Relaxed structures from a DFT study of SiMe3Cl adsorbed on AlN(10-10), with one OH on each top Al and one H on each top N

They can include metastable forms and reference structures, such as a clean host or a free molecule. Learned potentials proposed many of the starting structures, and made any amorphous part.

A slab (Al48C3ClH33N48O12Si), relaxed in r2SCAN+rVV10 with the first 66 atoms held:
146
Lattice="10.556 0 0 -4.6852 8.7729 0 0 0 34" pbc="T T F"
H 3.759 1.331 5
H 6.495 2.793 5.001
H -1.322 4.256 5
H 1.415 5.717 5.001
H 4.154 7.18 5
H -3.665 8.642 5.001
O 1.744 0.235 5.521
O 4.482 1.697 5.521
O 7.219 3.159 5.521
O -0.599 4.622 5.521
O 2.139 6.083 5.521
O 4.877 7.546 5.521
H 8.129 1.276 6.295
H 0.311 2.738 6.295
H 3.049 4.2 6.295
H 5.787 5.662 6.295
H -2.032 7.125 6.295
H 0.706 8.587 6.295
Al 1.382 0.71 7.15
N 8.305 0.917 7.241
Al 4.12 2.172 7.15
N 0.487 2.38 7.241
Al 6.857 3.634 7.15
N 3.225 3.842 7.241
Al -0.961 5.096 7.15
N 5.963 5.304 7.241
Al 1.777 6.558 7.15
N -1.856 6.766 7.241
Al 4.515 8.021 7.15
N 0.882 8.228 7.241
Al 6.636 0.75 8.088
N 3.014 0.944 8.072
Al -1.182 2.212 8.088
N 5.751 2.406 8.072
Al 1.556 3.675 8.088
N 8.489 3.868 8.072
Al 4.293 5.137 8.088
N 0.671 5.33 8.072
Al -3.525 6.599 8.088
N 3.409 6.792 8.072
Al -0.787 8.061 8.088
N -4.409 8.254 8.072
N 6.924 0.212 9.869
Al 2.738 1.462 9.861
N -0.894 1.675 9.868
Al 5.475 2.924 9.861
N 1.844 3.137 9.868
Al -2.343 4.386 9.861
N 4.582 4.599 9.869
Al 0.395 5.848 9.861
N -3.237 6.061 9.869
Al 3.133 7.31 9.861
N -0.499 7.523 9.869
Al -4.685 8.772 9.861
Al 5.278 0.001 10.768
N 1.645 0.212 10.762
Al 8.015 1.463 10.768
N 4.383 1.675 10.762
Al 0.197 2.925 10.768
N 7.121 3.137 10.762
Al 2.935 4.387 10.768
N -0.697 4.599 10.762
Al 5.673 5.849 10.768
N 2.041 6.061 10.762
Al -2.145 7.311 10.768
N 4.778 7.523 10.762
Al 1.367 0.731 12.552
N 8.294 0.945 12.559
Al 4.106 2.194 12.55
N 0.473 2.405 12.559
Al 6.845 3.656 12.553
N 3.213 3.869 12.555
Al -0.975 5.117 12.553
N 5.952 5.33 12.558
Al 1.763 6.58 12.552
N -1.87 6.791 12.558
Al 4.501 8.042 12.552
N 0.87 8.254 12.555
N 3.016 0.942 13.446
Al 6.646 0.731 13.456
Al -1.171 2.193 13.466
N 5.753 2.405 13.451
Al 1.567 3.658 13.452
N -2.066 3.868 13.458
Al 4.305 5.118 13.455
N 0.67 5.33 13.453
Al -3.514 6.578 13.463
N 3.409 6.791 13.451
Al -0.776 8.041 13.455
N 6.146 8.254 13.454
Al 10.543 0.021 15.233
N 6.922 0.21 15.24
Al 2.727 1.484 15.223
Al 5.465 2.945 15.23
N 1.848 3.142 15.234
Al -2.351 4.404 15.241
N 4.583 4.602 15.242
Al 0.382 5.866 15.235
Al 3.121 7.33 15.23
N -0.499 7.522 15.24
N 9.659 1.677 15.261
N -3.237 6.06 15.255
N 1.659 0.191 16.066
N 4.397 1.649 16.073
N 7.133 3.11 16.083
N -0.681 4.57 16.091
N 2.055 6.035 16.08
N 4.79 7.501 16.08
Al 8.015 1.435 16.171
Al 0.22 2.902 16.172
Al 2.948 4.365 16.156
Al 5.679 5.829 16.171
Al -2.135 7.296 16.163
Al 0.6 8.748 16.162
H 1.465 0.54 17.013
H 4.2 1.989 17.021
H 6.936 3.452 17.03
H -0.881 4.904 17.042
H 1.857 6.378 17.028
H 4.594 7.844 17.028
O 8.145 0.819 17.79
O 0.552 2.369 17.79
O 3.149 3.801 17.79
O 5.823 5.252 17.799
O -1.915 6.787 17.803
O 0.787 8.192 17.798
H 1.36 2.737 18.173
H 3.881 4.194 18.282
H -1.177 7.201 18.265
H 1.531 8.584 18.273
H 6.537 5.579 18.357
H 8.607 1.342 18.452
H 0.983 4.746 19.052
Cl 8.291 3.73 19.532
H 0.129 6.139 19.737
C 0.582 5.175 19.971
H 0.364 1.861 20.241
H 1.43 5.36 20.638
Si -0.624 4.039 20.808
C 0.085 2.362 21.169
H -0.64 1.738 21.695
H 0.975 2.448 21.799
H -1.802 5.788 22.097
C -1.326 4.835 22.336
H -2.071 4.193 22.809
H -0.532 5.027 23.062

A slab (Al48C3ClH33N48O12Si), relaxed in r2SCAN+rVV10 with the first 66 atoms held:
146
Lattice="10.556 0 0 -4.6852 8.7729 0 0 0 34" pbc="T T F"
H 3.759 1.331 5
H 6.495 2.793 5.001
H -1.322 4.256 5
H 1.415 5.717 5.001
H 4.154 7.18 5
H -3.665 8.642 5.001
O 1.744 0.235 5.521
O 4.482 1.697 5.521
O 7.219 3.159 5.521
O -0.599 4.622 5.521
O 2.139 6.083 5.521
O 4.877 7.546 5.521
H 8.129 1.276 6.295
H 0.311 2.738 6.295
H 3.049 4.2 6.295
H 5.787 5.662 6.295
H -2.032 7.125 6.295
H 0.706 8.587 6.295
Al 1.382 0.71 7.15
N 8.305 0.917 7.241
Al 4.12 2.172 7.15
N 0.487 2.38 7.241
Al 6.857 3.634 7.15
N 3.225 3.842 7.241
Al -0.961 5.096 7.15
N 5.963 5.304 7.241
Al 1.777 6.558 7.15
N -1.856 6.766 7.241
Al 4.515 8.021 7.15
N 0.882 8.228 7.241
Al 6.636 0.75 8.088
N 3.014 0.944 8.072
Al -1.182 2.212 8.088
N 5.751 2.406 8.072
Al 1.556 3.675 8.088
N 8.489 3.868 8.072
Al 4.293 5.137 8.088
N 0.671 5.33 8.072
Al -3.525 6.599 8.088
N 3.409 6.792 8.072
Al -0.787 8.061 8.088
N -4.409 8.254 8.072
N 6.924 0.212 9.869
Al 2.738 1.462 9.861
N -0.894 1.675 9.868
Al 5.475 2.924 9.861
N 1.844 3.137 9.868
Al -2.343 4.386 9.861
N 4.582 4.599 9.869
Al 0.395 5.848 9.861
N -3.237 6.061 9.869
Al 3.133 7.31 9.861
N -0.499 7.523 9.869
Al -4.685 8.772 9.861
Al 5.278 0.001 10.768
N 1.645 0.212 10.762
Al 8.015 1.463 10.768
N 4.383 1.675 10.762
Al 0.197 2.925 10.768
N 7.121 3.137 10.762
Al 2.935 4.387 10.768
N -0.697 4.599 10.762
Al 5.673 5.849 10.768
N 2.041 6.061 10.762
Al -2.145 7.311 10.768
N 4.778 7.523 10.762
Al 1.37 0.732 12.553
N 8.294 0.944 12.554
Al 4.105 2.193 12.553
N 0.477 2.406 12.557
Al 6.843 3.656 12.552
N 3.211 3.867 12.558
Al -0.975 5.118 12.552
N 5.951 5.33 12.555
Al 1.763 6.58 12.552
N -1.866 6.794 12.56
Al 4.502 8.043 12.55
N 0.868 8.254 12.559
N 3.411 6.791 13.446
Al 6.647 0.734 13.453
N 3.015 0.944 13.459
Al -1.17 2.194 13.455
N 5.751 2.406 13.453
Al 1.567 3.654 13.463
N 8.49 3.867 13.451
Al 4.305 5.117 13.455
N 0.67 5.329 13.453
Al -3.514 6.579 13.456
Al -0.776 8.043 13.466
N -4.408 8.254 13.45
Al -0.01 0.021 15.229
N 6.928 0.218 15.234
Al 2.73 1.48 15.242
N -0.892 1.677 15.241
Al 5.463 2.942 15.236
Al 8.201 4.405 15.23
N 4.582 4.598 15.24
Al 0.382 5.87 15.232
N 7.317 6.059 15.24
Al 3.122 7.333 15.222
N 1.844 3.135 15.255
N -0.501 7.526 15.262
N 1.658 0.185 16.082
N 4.401 1.646 16.092
N 7.136 3.11 16.081
N -0.685 4.577 16.079
N 2.054 6.041 16.065
N 4.792 7.498 16.071
Al 8.029 1.44 16.156
Al 0.204 2.905 16.17
Al 2.945 4.373 16.163
Al 5.68 5.825 16.162
Al -2.145 7.284 16.171
Al 0.616 8.75 16.174
H 1.461 0.526 17.03
H 4.201 1.982 17.043
H 6.939 3.453 17.029
H -0.881 4.92 17.027
H 1.861 6.388 17.012
H 4.595 7.839 17.019
O 8.233 0.873 17.789
O 0.344 2.329 17.799
O 3.161 3.868 17.804
O 5.87 5.277 17.799
O -2.013 6.668 17.79
O 0.948 8.218 17.793
H 1.757 8.585 18.175
H 8.965 1.266 18.281
H 3.894 4.284 18.271
H 6.617 5.668 18.271
H 1.056 2.657 18.358
H -1.545 7.188 18.45
H 6.028 1.847 18.959
Cl 2.829 0.826 19.513
H 5.261 3.281 19.659
C 5.677 2.299 19.888
H 0.816 7.805 20.326
H 6.555 2.451 20.524
Si 4.461 1.213 20.776
C 0.494 8.335 21.224
H -0.242 7.716 21.742
H 1.359 8.458 21.882
H 3.271 3.023 21.967
C 3.751 2.087 22.257
H 3.01 1.468 22.766
H 4.544 2.322 22.973

A slab (Al48C3ClH33N48O12Si), relaxed in r2SCAN+rVV10 with the first 66 atoms held:
146
Lattice="10.556 0 0 -4.6852 8.7729 0 0 0 34" pbc="T T F"
H 3.759 1.331 5
H 6.495 2.793 5.001
H -1.322 4.256 5
H 1.415 5.717 5.001
H 4.154 7.18 5
H -3.665 8.642 5.001
O 1.744 0.235 5.521
O 4.482 1.697 5.521
O 7.219 3.159 5.521
O -0.599 4.622 5.521
O 2.139 6.083 5.521
O 4.877 7.546 5.521
H 8.129 1.276 6.295
H 0.311 2.738 6.295
H 3.049 4.2 6.295
H 5.787 5.662 6.295
H -2.032 7.125 6.295
H 0.706 8.587 6.295
Al 1.382 0.71 7.15
N 8.305 0.917 7.241
Al 4.12 2.172 7.15
N 0.487 2.38 7.241
Al 6.857 3.634 7.15
N 3.225 3.842 7.241
Al -0.961 5.096 7.15
N 5.963 5.304 7.241
Al 1.777 6.558 7.15
N -1.856 6.766 7.241
Al 4.515 8.021 7.15
N 0.882 8.228 7.241
Al 6.636 0.75 8.088
N 3.014 0.944 8.072
Al -1.182 2.212 8.088
N 5.751 2.406 8.072
Al 1.556 3.675 8.088
N 8.489 3.868 8.072
Al 4.293 5.137 8.088
N 0.671 5.33 8.072
Al -3.525 6.599 8.088
N 3.409 6.792 8.072
Al -0.787 8.061 8.088
N -4.409 8.254 8.072
N 6.924 0.212 9.869
Al 2.738 1.462 9.861
N -0.894 1.675 9.868
Al 5.475 2.924 9.861
N 1.844 3.137 9.868
Al -2.343 4.386 9.861
N 4.582 4.599 9.869
Al 0.395 5.848 9.861
N -3.237 6.061 9.869
Al 3.133 7.31 9.861
N -0.499 7.523 9.869
Al -4.685 8.772 9.861
Al 5.278 0.001 10.768
N 1.645 0.212 10.762
Al 8.015 1.463 10.768
N 4.383 1.675 10.762
Al 0.197 2.925 10.768
N 7.121 3.137 10.762
Al 2.935 4.387 10.768
N -0.697 4.599 10.762
Al 5.673 5.849 10.768
N 2.041 6.061 10.762
Al -2.145 7.311 10.768
N 4.778 7.523 10.762
Al 1.368 0.731 12.552
N 8.293 0.944 12.558
Al 4.106 2.194 12.552
N 0.474 2.406 12.556
Al 6.843 3.656 12.552
N 3.212 3.868 12.556
Al -0.974 5.118 12.552
N 5.95 5.33 12.558
Al 1.764 6.581 12.552
N -1.869 6.792 12.558
Al 4.501 8.042 12.553
N 0.871 8.255 12.557
Al 6.648 0.73 13.46
N 3.014 0.943 13.451
Al -1.171 2.194 13.457
N 5.752 2.404 13.451
Al 1.566 3.655 13.457
N -2.066 3.868 13.451
Al 4.303 5.118 13.457
N 0.673 5.33 13.451
Al -3.515 6.579 13.46
N 3.409 6.793 13.454
Al -0.776 8.042 13.456
N -4.409 8.254 13.454
Al -0.009 0.02 15.235
N 6.926 0.212 15.25
Al 2.726 1.482 15.231
N -0.893 1.675 15.244
Al 5.463 2.947 15.229
N 1.842 3.137 15.243
Al -2.353 4.408 15.23
N 4.577 4.601 15.242
Al 0.386 5.87 15.232
N 7.317 6.062 15.249
Al 3.124 7.329 15.236
N -0.497 7.525 15.242
N 1.662 0.187 16.083
N 4.398 1.651 16.075
N 7.134 3.113 16.072
N -0.684 4.576 16.074
N 2.055 6.035 16.084
N 4.796 7.498 16.088
Al 8.026 1.445 16.163
Al 0.206 2.906 16.164
Al 2.944 4.361 16.169
Al 5.682 5.822 16.169
Al -2.131 7.287 16.167
Al 0.6 8.752 16.165
H 1.466 0.532 17.03
H 4.196 1.995 17.021
H 6.932 3.454 17.019
H -0.884 4.923 17.02
H 1.857 6.377 17.032
H 4.596 7.849 17.032
O 8.242 0.913 17.802
O 0.397 2.358 17.8
O 3.12 3.779 17.795
O 5.811 5.199 17.778
O -1.919 6.713 17.787
O 0.779 8.189 17.796
H 8.966 1.334 18.281
H 1.124 2.747 18.301
H 3.847 4.146 18.311
H -1.215 7.116 18.309
H 1.469 8.592 18.332
H 6.449 5.52 18.422
H 3.852 6.457 18.974
H -3.882 7.867 18.994
H 0.078 0.549 19.699
H 3.138 7.916 19.676
C 3.618 6.964 19.913
C -4.182 8.343 19.931
H 2.916 6.341 20.471
H -3.27 8.502 20.512
Si 5.175 7.282 20.876
Cl 6.119 5.44 21.17
H 8.998 0.187 22.455
C 4.808 7.99 22.554
H 4.15 7.332 23.123
H 5.724 8.135 23.129
